reaction Ni(CH2CHCH2)(Cp)* → Ni(CH2CHCH)(Cp)* + H* on Ni/Si-terminated NiSi(111) precovered with 5.2 Cl per nm², simulation cell of 1.16 nm² in the surface plane / harmonic transition-state theory on r2SCAN+rVV10//rev-vdW-DF2 (remark: the same calculation in rev-vdW-DF2 missed its lab check on clean surfaces' barriers; the layer rearranges into a higher form than its reference, and a lower one may exist; the search may have missed a lower arrangement of the layer; the barrier may be too low, as DFT didn't follow the whole path; may be too fast, as any rise to the separated fragments isn't counted) / 200 °C forward rate constant, log10(k/s⁻¹) 6.4 / 300 °C forward rate constant, log10(k/s⁻¹) 7.3 / 400 °C forward rate constant, log10(k/s⁻¹) 7.9
the reaction Si(CH3)3(OC(CH3)(CHC(CH3)(O)))* → acac* + Si(CH3)3* on Pt(111), acac: acetylacetonate / harmonic transition-state theory on rev-vdW-DF2 (remark: this method missed its lab check on barriers) / 200 °C forward rate constant, log10(k/s⁻¹) -1.3 / 300 °C forward rate constant, log10(k/s⁻¹) 0.9 / 400 °C forward rate constant, log10(k/s⁻¹) 2.5 / log10 kb (s⁻¹ per site, unit coverages) at 300 °C 0.9 / log10 of the reactive sticking coefficient at 300 °C -3.6
CO loss from adsorbed Rh(hfac)(CO)2, Rh(hfac)(CO)2* → Rh(hfac)(CO)* + CO*, on Rh(111) at an H precoverage of 7.6 nm⁻², 1.57 nm² cell, hfac: hexafluoroacetylacetonate / harmonic transition-state theory on r2SCAN+rVV10//rev-vdW-DF2 (remark: the same calculation in rev-vdW-DF2 missed its lab check on clean surfaces' barriers; the barrier may be too high, as the path starts above the reactants' lowest state; the slab's lower magnetic state isn't used; may be too fast, as any rise to the separated fragments isn't counted) / 200 °C forward rate constant, log10(k/s⁻¹) 9.7 / 300 °C forward rate constant, log10(k/s⁻¹) 10.2 / 400 °C forward rate constant, log10(k/s⁻¹) 10.5 / log10(sr) at 300 °C, with sr the reactive sticking coefficient without blocking by the layer 0.0
splitting of surface-bound SiHCl3 into adsorbed SiCl3 and one hydrogen adatom on the silicon-terminated (10-12) face of TaSi2 precovered with 15.7 fluorine atoms per square nanometer, simulation cell of 1.53 nm² in the surface plane / harmonic transition-state theory on RPBE//rev-vdW-DF2 (remark: the surface itself rearranges; the layer rearranges into a lower form than its reference; the layer has a lower arrangement that the search missed; counts from the reactant's rearranged layer; the top may be too high, as its layer is in a higher form than the reactant's; the search may have missed a lower arrangement of the layer; may include a further rebuilding of the surface; may be too fast, as any rise to the separated fragments isn't counted; the reactant is unbound in this method, so this means little) / 200 °C forward rate constant, log10(k/s⁻¹) -13.6 / 300 °C forward rate constant, log10(k/s⁻¹) -9.0 / 400 °C forward rate constant, log10(k/s⁻¹) -5.8
the reaction Ta(NH2)I3* + H* → Ta(NH2)I2* + HI* on N-terminated ε-TaN(10-11) / harmonic transition-state theory on r2SCAN+rVV10//rev-vdW-DF2 (remark: the same calculation in rev-vdW-DF2 missed its lab check on barriers; the path's real top is probably higher; only an estimate, as no saddle converged) / log10(kf/s⁻¹) at 200 °C, per site at unit coverages -10.5 / log10(kf/s⁻¹) at 300 °C, per site at unit coverages -6.4 / log10(kf/s⁻¹) at 400 °C, per site at unit coverages -3.5 / log10 kb (s⁻¹ per site, unit coverages) at 300 °C 11.7
the reaction CH3CH(CH3)OH* → CH3C(CH3)OH* + H* on Ir(111) precovered with 1.9 (Cp) per nm², 1.61 nm² cell / harmonic transition-state theory on r2SCAN+rVV10//rev-vdW-DF2 (remark: the same calculation in rev-vdW-DF2 missed its lab check on clean surfaces' barriers; the layer has a lower arrangement that the search missed; may be too fast, as any rise to the separated fragments isn't counted) / 200 °C forward rate constant, log10(k/s⁻¹) 5.7 / 300 °C forward rate constant, log10(k/s⁻¹) 6.9 / 400 °C forward rate constant, log10(k/s⁻¹) 7.8
scission of surface-bound CH3C(C)CH into surface-bound CH3CCH and a carbon adatom on the Al/Ru termination of RuAl(110) / harmonic transition-state theory on optB88-vdW//rev-vdW-DF2 (remark: the same calculation in rev-vdW-DF2 missed its lab check on barriers) / 200 °C forward rate constant, log10(k/s⁻¹) 4.1 / 300 °C forward rate constant, log10(k/s⁻¹) 5.7 / 400 °C forward rate constant, log10(k/s⁻¹) 6.8 / log10 kb (s⁻¹ per site, unit coverages) at 300 °C -0.1
CH3NH* → CH2NH* + H* on the Mo/Si-terminated (110) surface of tetragonal MoSi2 / harmonic transition-state theory on RPBE//rev-vdW-DF2 / 200 °C forward rate constant, log10(k/s⁻¹) 2.4 / 300 °C forward rate constant, log10(k/s⁻¹) 4.2 / 400 °C forward rate constant, log10(k/s⁻¹) 5.5 / log10 kb (s⁻¹ per site, unit coverages) at 300 °C 5.3
reaction Hf(CH3O)(MeCp)2(NH2)* → Hf(MeCp)2(NH2)* + CH3O* on Hf/N-terminated HfN(100) / harmonic transition-state theory on rev-vdW-DF2 (remark: this method missed its lab check on barriers) / 200 °C forward rate constant, log10(k/s⁻¹) -0.3 / 300 °C forward rate constant, log10(k/s⁻¹) 1.9 / 400 °C forward rate constant, log10(k/s⁻¹) 3.5 / log10 kb (s⁻¹ per site, unit coverages) at 300 °C 4.3
the reaction Al(CH3)2Cl* → Al(CH3)Cl* + CH3* on Al-terminated Al3Ta(110) precovered with 3.6 N(CH3)2 per nm², 1.4 nm² cell / harmonic transition-state theory on rev-vdW-DF2 (remark: this method missed its lab check on clean surfaces' barriers; the layer rearranges into a higher form than its reference, and a lower one may exist; may be too fast, as any rise to the separated fragments isn't counted) / 200 °C forward rate constant, log10(k/s⁻¹) 7.1 / 300 °C forward rate constant, log10(k/s⁻¹) 8.2 / 400 °C forward rate constant, log10(k/s⁻¹) 9.0 / log10(sr) at 300 °C, with sr the reactive sticking coefficient without blocking by the layer -5.8
the reaction SiH2F2* → SiHF2* + H* on Si-terminated Mo5Si3(110) / harmonic transition-state theory on r2SCAN+rVV10//rev-vdW-DF2 (remark: the same calculation in rev-vdW-DF2 missed its lab check on barriers; the barrier may be too low, as DFT didn't follow the whole path; it probably has a faster way to split) / 200 °C forward rate constant, log10(k/s⁻¹) 12.2 / 300 °C forward rate constant, log10(k/s⁻¹) 12.3 / 400 °C forward rate constant, log10(k/s⁻¹) 12.3 / log10 kb (s⁻¹ per site, unit coverages) at 300 °C 6.4 / log10 of the reactive sticking coefficient at 300 °C 0.0
reaction Ni(tmeda)Cl2* + Al(N(CH3)2)2* → Ni(tmeda)Cl* + Al(N(CH3)2)2Cl* on Al-terminated NiAl(100), tmeda: tetramethylethylenediamine / harmonic transition-state theory on r2SCAN+rVV10//rev-vdW-DF2 (remark: the same calculation in rev-vdW-DF2 missed its lab check on barriers; the barrier may be far too high, as the path may not begin at the reactant's lowest pose) / log10(kf/s⁻¹) at 200 °C, per site at unit coverages -1.5 / log10(kf/s⁻¹) at 300 °C, per site at unit coverages 1.2 / log10(kf/s⁻¹) at 400 °C, per site at unit coverages 3.1 / log10 kb (s⁻¹ per site, unit coverages) at 300 °C -2.1
surface reaction SiBrN(CH3)2_ads → SiN(CH3)2_ads + Br_ads on C54-type TiSi2(131) terminated by both Si and Ti atoms (axis convention a < b < c) / harmonic transition-state theory on rev-vdW-DF2 (remark: this method missed its lab check on barriers; a pose with a barely broken bond is lower; an earlier saddle may be higher) / 200 °C forward rate constant, log10(k/s⁻¹) 11.2 / 300 °C forward rate constant, log10(k/s⁻¹) 11.7 / 400 °C forward rate constant, log10(k/s⁻¹) 12.1
elementary step CH3CCHC(CH3)O* + * → CH3CCHCCH3* + O* on Ni2Al3(10-11) with Al termination / harmonic transition-state theory on rev-vdW-DF2 (remark: this method missed its lab check on barriers) / 200 °C forward rate constant, log10(k/s⁻¹) 9.6 / 300 °C forward rate constant, log10(k/s⁻¹) 10.2 / 400 °C forward rate constant, log10(k/s⁻¹) 10.7 / log10 kb (s⁻¹ per site, unit coverages) at 300 °C -3.8
the reaction CH3CHCH* → CH2CHCH* + H* on Al/Cu-terminated η2-CuAl(001) (axes b < c < a) / harmonic transition-state theory on rev-vdW-DF2 (remark: this method missed its lab check on barriers) / 200 °C forward rate constant, log10(k/s⁻¹) 2.4 / 300 °C forward rate constant, log10(k/s⁻¹) 4.1 / 400 °C forward rate constant, log10(k/s⁻¹) 5.3 / log10 kb (s⁻¹ per site, unit coverages) at 300 °C 3.4
the reaction MoCl5* → MoCl4* + Cl* on Si-terminated Mo3Si(110) precovered with 7.4 Cl per nm², 1.35 nm² cell / harmonic transition-state theory on optB88-vdW//rev-vdW-DF2 (remark: the same calculation in rev-vdW-DF2 missed its lab check on clean surfaces' barriers; the layer rearranges into a higher form than its reference, and a lower one may exist; may be too fast, as any rise to the separated fragments isn't counted) / 200 °C forward rate constant, log10(k/s⁻¹) -2.7 / 300 °C forward rate constant, log10(k/s⁻¹) -0.6 / 400 °C forward rate constant, log10(k/s⁻¹) 0.9 / log10(sr) at 300 °C, with sr the reactive sticking coefficient without blocking by the layer -9.7
reaction Ru(cod)(CO)3* → Ru(cyclo[CCH2CH2CHCHCH2CH2CH])(CO)3* + H* on Ru(0001) precovered with 7.5 NH per nm², 1.59 nm² cell, cod: 1,5-cyclooctadiene / harmonic transition-state theory on RPBE//rev-vdW-DF2 (remark: it may split as it lands; the layer has a lower arrangement that the search missed; the barrier may be too high, as the path starts above the reactants' lowest state; the saddle has no imaginary mode on a rigid slab; may be too fast, as any rise to the separated fragments isn't counted; the reactant is unbound in this method, so this means little) / 200 °C forward rate constant, log10(k/s⁻¹) 0.3 / 300 °C forward rate constant, log10(k/s⁻¹) 2.5 / 400 °C forward rate constant, log10(k/s⁻¹) 4.0
surface dissociation step CH3N(CH2)CH2CH2N* + * → CH2N(CH2)CH2CH2N* + H* on Co/Si-terminated CoSi2(110) / harmonic transition-state theory on r2SCAN+rVV10//rev-vdW-DF2 (remark: the same calculation in rev-vdW-DF2 missed its lab check on barriers) / 200 °C forward rate constant, log10(k/s⁻¹) 2.7 / 300 °C forward rate constant, log10(k/s⁻¹) 4.5 / 400 °C forward rate constant, log10(k/s⁻¹) 5.7 / log10 kb (s⁻¹ per site, unit coverages) at 300 °C 5.4
the reaction Mo((CH3)3CN)2(N(CH3)2)2* → Mo(CH3C(CH2)(CH3)N)((CH3)3CN)(N(CH3)2)2* + H* on Mo(110) precovered with 14.3 Al per nm², 1.75 nm² cell / harmonic transition-state theory on rev-vdW-DF2 (remark: this method missed its lab check on clean surfaces' barriers; may be too fast, as any rise to the separated fragments isn't counted) / 200 °C forward rate constant, log10(k/s⁻¹) 1.4 / 300 °C forward rate constant, log10(k/s⁻¹) 3.3 / 400 °C forward rate constant, log10(k/s⁻¹) 4.6 / log10 of the reactive sticking coefficient at 300 °C -3.1
reaction Ti(CH3CH(CH3)O)* → Ti(CH3C(CH3)O)* + H* on Si/Ti-terminated Ti5Si3(0001) / harmonic transition-state theory on optB88-vdW//rev-vdW-DF2 (remark: the same calculation in rev-vdW-DF2 missed its lab check on barriers; the program warned about an electronic state) / 200 °C forward rate constant, log10(k/s⁻¹) 10.0 / 300 °C forward rate constant, log10(k/s⁻¹) 10.5 / 400 °C forward rate constant, log10(k/s⁻¹) 10.8 / log10 kb (s⁻¹ per site, unit coverages) at 300 °C 1.5
Rh(CH2CHCH2)(CO)2(ads) → Rh(CH2CCH2)(CO)2(ads) + H(ads) on Si-terminated RhSi(011), MnP structure with axes b < a < c, at an Rh precoverage of 20.2 nm⁻², simulation cell of 1.58 nm² in the surface plane / harmonic transition-state theory on r2SCAN+rVV10//rev-vdW-DF2 (remark: the same calculation in rev-vdW-DF2 missed its lab check on clean surfaces' barriers; an adsorbed state may be short-lived; it may split as it lands; the surface itself rearranges; may be too fast, as any rise to the separated fragments isn't counted) / 200 °C forward rate constant, log10(k/s⁻¹) 4.0 / 300 °C forward rate constant, log10(k/s⁻¹) 5.7 / 400 °C forward rate constant, log10(k/s⁻¹) 6.9
cyclo[C(CH3)CH2CH2CH2CH]* + * → cyclo[C(CH3)CH2CH2CHCH]* + H* on Si-terminated ZrSi2(021), Miller indices referred to axes with c < a < b / harmonic transition-state theory on RPBE//rev-vdW-DF2 (remark: the reactant is unbound in this method, so this means little) / 200 °C forward rate constant, log10(k/s⁻¹) 2.6 / 300 °C forward rate constant, log10(k/s⁻¹) 4.4 / 400 °C forward rate constant, log10(k/s⁻¹) 5.7
reaction CHNH2* → NH2* + CH* on Al/Cu-terminated θ-CuAl2(101) / harmonic transition-state theory on rev-vdW-DF2 (remark: this method missed its lab check on barriers) / 200 °C forward rate constant, log10(k/s⁻¹) 3.2 / 300 °C forward rate constant, log10(k/s⁻¹) 5.0 / 400 °C forward rate constant, log10(k/s⁻¹) 6.4 / log10 kb (s⁻¹ per site, unit coverages) at 300 °C -1.7
the reaction AlH(CH3)2* → Al(CH3)2* + H* on Al/Rh-terminated RhAl(110) precovered with 15.8 Rh per nm², 1.01 nm² cell / harmonic transition-state theory on r2SCAN+rVV10//rev-vdW-DF2 (remark: the same calculation in rev-vdW-DF2 missed its lab check on clean surfaces' barriers; a bond is so stretched that an adsorbate may be little more than its pieces; a pose with a barely broken bond is lower; an adsorbed state may be short-lived; it may split as it lands) / 200 °C forward rate constant, log10(k/s⁻¹) 11.6 / 300 °C forward rate constant, log10(k/s⁻¹) 11.9 / 400 °C forward rate constant, log10(k/s⁻¹) 12.1
SiCH3(ads) + H(ads) → CH4(ads) + Si(ads) on Si-terminated HfSi(210) (axes b < c < a) / harmonic transition-state theory on RPBE//rev-vdW-DF2 (remark: a lower path, on which other bonds change too, may exist) / log10(kf/s⁻¹) at 200 °C, per site at unit coverages -6.3 / log10(kf/s⁻¹) at 300 °C, per site at unit coverages -2.9 / log10(kf/s⁻¹) at 400 °C, per site at unit coverages -0.5 / log10 kb (s⁻¹ per site, unit coverages) at 300 °C -6.7
SiH2Cl2* → SiHCl2* + H* on Co/Si-terminated CoSi(100) with 2.6 acac per nm², 1.56 nm² cell, acac: acetylacetonate / harmonic transition-state theory on optB88-vdW//rev-vdW-DF2 (remark: the same calculation in rev-vdW-DF2 missed its lab check on clean surfaces' barriers; it may split as it lands) / 200 °C forward rate constant, log10(k/s⁻¹) 8.4 / 300 °C forward rate constant, log10(k/s⁻¹) 9.0 / 400 °C forward rate constant, log10(k/s⁻¹) 9.4
Al(N(CH3)2)3* + ZrCl4* → Al(N(CH3)2)3Cl* + ZrCl3* on Al-terminated D0_23 ZrAl3(110) / harmonic transition-state theory on rev-vdW-DF2 (remark: this method missed its lab check on barriers) / log10(kf/s⁻¹) at 200 °C, per site at unit coverages -1.8 / log10(kf/s⁻¹) at 300 °C, per site at unit coverages 0.9 / log10(kf/s⁻¹) at 400 °C, per site at unit coverages 2.9 / log10 kb (s⁻¹ per site, unit coverages) at 300 °C 9.4
the reaction SiHCl3* → SiHCl2* + Cl* on Si-terminated NiSi2(111) precovered with 7.8 CO per nm², 1.15 nm² cell / harmonic transition-state theory on rev-vdW-DF2 (remark: this method missed its lab check on clean surfaces' barriers; the surface itself rearranges; the layer rearranges into a lower form than its reference; the layer has a lower arrangement that the search missed; counts from the reactant's rearranged layer; the top may be too high, as its layer is in a higher form than the reactant's; the layer is metastable; the barrier may be too low, as DFT didn't follow the whole path) / 200 °C forward rate constant, log10(k/s⁻¹) -9.7 / 300 °C forward rate constant, log10(k/s⁻¹) -5.7 / 400 °C forward rate constant, log10(k/s⁻¹) -2.9
AlCpCl2* → AlCpCl* + Cl* on the Al/Ir-terminated IrAl(110) surface / harmonic transition-state theory on r2SCAN+rVV10//rev-vdW-DF2 (remark: the same calculation in rev-vdW-DF2 missed its lab check on barriers; an adsorbate's ring lies on the surface, and has nearly left its metal; the saddle has no imaginary mode on a rigid slab) / 200 °C forward rate constant, log10(k/s⁻¹) 9.1 / 300 °C forward rate constant, log10(k/s⁻¹) 9.7 / 400 °C forward rate constant, log10(k/s⁻¹) 10.1 / log10 kb (s⁻¹ per site, unit coverages) at 300 °C 9.2
reaction SiH2Cl2* → SiH2Cl* + Cl* on Si-terminated PtSi(011) (axes b < a < c) precovered with 4.4 PF3 per nm², simulation cell of 1.58 nm² in the surface plane / harmonic transition-state theory on r2SCAN+rVV10//rev-vdW-DF2 (remark: the same calculation in rev-vdW-DF2 missed its lab check on clean surfaces' barriers; the layer has a lower arrangement that the search missed; the surface itself rearranges; the layer rearranges into a higher form than its reference, and a lower one may exist; the search may have missed a lower arrangement of the layer) / 200 °C forward rate constant, log10(k/s⁻¹) 3.7 / 300 °C forward rate constant, log10(k/s⁻¹) 5.1 / 400 °C forward rate constant, log10(k/s⁻¹) 6.0 / log10(sr) at 300 °C, with sr the reactive sticking coefficient without blocking by the layer -8.5
reaction WCp2* → W(Cp)* + (Cp)* on W(110) / harmonic transition-state theory on r2SCAN+rVV10//rev-vdW-DF2 (remark: the same calculation in rev-vdW-DF2 missed its lab check on barriers; an adsorbate's ring lies on the surface, and has nearly left its metal) / 200 °C forward rate constant, log10(k/s⁻¹) 1.9 / 300 °C forward rate constant, log10(k/s⁻¹) 3.9 / 400 °C forward rate constant, log10(k/s⁻¹) 5.3
reaction SiH3N(CH3)2* → SiH2N(CH3)2* + H* on Ni-terminated δ-Ni2Si(100) (axes b < a < c) precovered with 3.8 N(CH3)2 per nm², simulation cell of 1.05 nm² in the surface plane / harmonic transition-state theory on rev-vdW-DF2 (remark: this method missed its lab check on clean surfaces' barriers; the surface itself rearranges; the layer rearranges into a higher form than its reference, and a lower one may exist; may be too fast, as any rise to the separated fragments isn't counted) / 200 °C forward rate constant, log10(k/s⁻¹) 12.2 / 300 °C forward rate constant, log10(k/s⁻¹) 12.4 / 400 °C forward rate constant, log10(k/s⁻¹) 12.5 / log10(sr) at 300 °C, with sr the reactive sticking coefficient without blocking by the layer 0.0